Computed values

## SiH3Cl* dissociation to SiH3* + Cl* on the Ni/Si termination of NiSi(111), EtCp-precovered at 1.9 nm⁻², cell cross-section 1.54 nm^2
harmonic transition-state theory on r²SCAN+rVV10//rev-vdW-DF2 results
remark: the same calculation in rev-vdW-DF2 missed its lab check on clean surfaces' barriers; an adsorbed state may be short-lived
log10(kf/s⁻¹) at 200 °C: 9.9
log10(kf/s⁻¹) at 300 °C: 10.3
log10(kf/s⁻¹) at 400 °C: 10.5

## aniline adsorbed on bare amorphous Al2O3, 0.90 intact molecules per nm²
RPBE-D3//r²SCAN+rVV10 results
remark: not checked against measurements; one small patch, and a learned potential made the glass
energy of adsorption, negative when adsorption is favorable: -1.61 eV